Simulation summary

L10 CuNi by LAK (remark: doubtful: it includes the strain energy of another functional's geometry) => alloy formation energy referenced to the Fm-3m phases of nickel and copper 126.3 meV atom⁻¹